DFT results

We ran r²SCAN+rVV10 on an F atom (bonded to S; one of 5 alike) of intact adsorbed SF6 on bare monoclinic ZrO2(-111) (coverage 0.75 per nm²) and found that its interatomic distance between bonded F and S atoms is 1.56 Å and its vertical position with respect to the top non-H surface atom prior to adsorption is 3.6 Å.